Computed values

bare Si(100), with buckled dimers (p(2×2)), S atom (in OS; bonded to O, and to Si of the surface) of reacted SOCl2 (split into OS (on Si) and 2 × Cl (on Si)), coverage 0.85 per nm² | r2SCAN+rVV10 (remark: other products may be lower) | r(S-O) 1.71 Å | S–Si(surf) bond length 2.20 Å | height above the topmost non-hydrogen atom of the adsorbate-free surface 1.5 Å
clean NiSi(010) (Pnma setting, b the shortest axis), S atom (in OS; bonded to O, and to Si and Ni of the surface) of reacted SOCl2 (split into OS (on Ni and Si) and 2 × Cl (on Si)), adsorption density 0.89 nm⁻² | r2SCAN+rVV10 (remark: the thin slab distorts; the surface is metastable, as it has a lower form; other products may be lower) | r(S-O) 1.68 Å | S–Si(surf) bond length 2.28 Å | S–Ni(surf) bond length 2.39 Å | height above the topmost non-hydrogen atom of the adsorbate-free surface 1.6 Å
gaseous sulfuryl chloride (SO2Cl2), S atom (bonded to 2 O and 2 Cl), isolated gas-phase molecule | r2SCAN+rVV10 | r(S-O) 1.42 Å | r(S-Cl) 2.03 Å